DFT results

Formula  Space group  Method  Shear modulus μ [GPa]  Young's modulus of elasticity [GPa]
CsBaBi$_{2}$  C2/m, monoclinic  DFT (r2SCAN)  8  20
Sr$_{2}$YOsO$_{6}$  P2$_{1}$/c, monoclinic  DFT (r2SCAN)  73  189
LiScO$_{2}$ (lithium scandate)  I4$_{1}$/amd, tetragonal  DFT (r2SCAN)  87  214
Ni$_{3}$Cu$_{5}$  R$\bar{3}$m, rhombohedral  DFT (r2SCAN)  73  192
Cd$_{2}$InMo$_{3}$Se$_{8}$  R$\bar{3}$m, rhombohedral  DFT (r2SCAN)  24  64
CuZnBeInSe$_{4}$  I$\bar{4}$, tetragonal  r2SCAN+rVV10  31  80
InAs$_{2}$Te$_{4}$  R$\bar{3}$m, rhombohedral  r2SCAN+rVV10  17  45
AgIn$_{3}$As$_{2}$Te$_{2}$  P$\bar{4}$m2, tetragonal  DFT (r2SCAN)  19  51
Sc$_{3}$MgNi$_{4}$  R$\bar{3}$m, rhombohedral  DFT (r2SCAN)  47  124
V$_{2}$Cu  P2$_{1}$/m, monoclinic  DFT (r2SCAN)  68  178
Ti$_{3}$ON  Pm, monoclinic  DFT (r2SCAN)  112  277
Ba$_{2}$MgAs$_{2}$  Ibam, orthorhombic  r2SCAN+rVV10  19  49